GGA-PBE gives trigonal InGaSb$_{2}$ in P3m1, No. 156 a formation energy per atom of -0.11 eV atom⁻¹.
RPBE gives monoclinic PtPdSi$_{2}$ in Pm, No. 6 a formation energy per atom of -0.54 eV atom⁻¹.
GGA-PBE predicts that orthorhombic TaW$_{2}$ in Fmmm, No. 69 has a formation energy per atom of -0.07 eV atom⁻¹.
GGA-PBE predicts that HfGeSi4N8 in R3m (remark: doubtful: it includes the strain energy of another functional's geometry) has a formation energy per atom of -0.73 eV atom⁻¹.
MACE-MPA-0 (machine-learned potential) predicts that tetragonal NaSr$_{2}$LaTi$_{4}$O$_{12}$ in P$\bar{4}$2m, No. 111 has a formation energy per atom of -3.23 eV atom⁻¹.
PET-OMAD-S (machine-learned potential) predicts that hexagonal Cs$_{6}$Y$_{2}$ScAs$_{3}$Se$_{3}$ in P$\bar{6}$2m, No. 189 has a formation energy per atom of -0.66 eV atom⁻¹.
DFT-LDA predicts that rhombohedral ScGeBiTe$_{4}$ in R3m, No. 160 has a formation energy per atom of -0.54 eV atom⁻¹.
PET-MAD-S 1.6 (machine-learned potential) predicts that an isolated sheet of rhombohedral GeSb$_{2}$Se$_{4}$ in R3m, No. 160 (layer number N = 1) (remark: doubtful: it includes the strain energy of another functional's geometry) has a formation energy per atom of -0.20 eV atom⁻¹.
PET-OMat-S (machine-learned potential) predicts that Hf5TiN6 in P-3m1 has a formation energy per atom of -1.79 eV atom⁻¹.
GGA-PBEsol predicts that monoclinic GeSnO$_{4}$ in C2, No. 5 has a formation energy per atom of -1.49 eV atom⁻¹.
r²SCAN predicts that VNbO4 in Imm2 (remark: doubtful: it includes the strain energy of another functional's geometry) has a formation energy per atom of -2.69 eV atom⁻¹.
PBE+D3 predicts that orthorhombic GaAlP$_{2}$ in Pmc2$_{1}$, No. 26 (remark: doubtful: it includes the strain energy of another functional's geometry) has a formation energy per atom of -0.61 eV atom⁻¹.
GGA-PBE predicts that L12 PdPt$_{3}$ has a formation energy per atom of -0.03 eV atom⁻¹.
GGA-PBEsol predicts that beta-molybdenum digermanide (remark: doubtful: it includes the strain energy of another functional's geometry) has a formation energy per atom of -0.23 eV atom⁻¹.
rev-vdW-DF2 gives monoclinic PbSn$_{2}$O$_{3}$ in P2$_{1}$/m, No. 11 a formation energy per atom of -1.40 eV atom⁻¹.
GGA-PBEsol predicts that trigonal InAlAsSb in P3m1, No. 156 has a formation energy per atom of -0.17 eV atom⁻¹.
GGA-PBEsol gives monoclinic In$_{5}$Al$_{3}$AsPSb$_{6}$ in Pm, No. 6 a formation energy per atom of -0.11 eV atom⁻¹.
MACE-MPA-0 (machine-learned potential) predicts that hexagonal LaPtIn in P$\bar{6}$2m, No. 189 has a formation energy per atom of -1.00 eV atom⁻¹.
Experimentally, SiC (phase not stated) has a formation enthalpy of -65.3 kJ/mol (298 K). SevenNet-l3i5 (machine-learned potential) predicts that 2H-silicon carbide in P6$_{3}$mc, No. 186 has a formation energy per atom of -0.27 eV atom⁻¹.
PET-MAD-S 1.6 (machine-learned potential) gives tetragonal Sc$_{2}$PBr$_{3}$ in P4/mmm, No. 123 a formation energy per atom of -1.60 eV atom⁻¹.
GGA-PBE gives orthorhombic Ni$_{2}$Cu$_{3}$ in Immm, No. 71 a formation energy per atom of 0.02 eV atom⁻¹.
PBEsol+D3(BJ)+SOC predicts that CdHgZn2P2BrCl in Cm (remark: doubtful: it includes the strain energy of another functional's geometry) has a formation energy per atom of -0.34 eV atom⁻¹.
DFT-LDA gives an isolated sheet of MoW$_{2}$Te$_{6}$ a formation energy per atom of -0.10 eV atom⁻¹.
Experiment gives GeSb2Te4 (layered tetradymite-like, R-3m) a formation enthalpy of -79.14 kJ/mol (298 K, silver-saturated, extrapolated from 455-505 K, EMF of galvanic cells). r²SCAN+rVV10 predicts that rhombohedral GeSb$_{2}$Te$_{4}$ (GST124) in R3m, No. 160 (remark: doubtful: it includes the strain energy of another functional's geometry) has a formation energy per atom of -0.09 eV atom⁻¹.